Calculated properties

Compound & System & Theory & Remark & Quadrupole coupling C_Q of ⁶⁷Zn [MHz] \\
\hline
amorphous form of InGaZnO$_4$ & Zn atom (bonded to 5 O; 3.45 Å from the defect) at interstitial H (charge -1; as a hydroxyl; nearest metals Ga at 2.4 Å, Ga at 2.5 Å, Zn at 2.8 Å, Ga at 2.9 Å and Ga at 3.1 Å) & HSE06 on r2SCAN geometries & such values missed their lab check; a learned potential made the glass; metals trap two of the electrons, and in HSE06 such forms are almost never as stable as charge +1 & 23.8 \\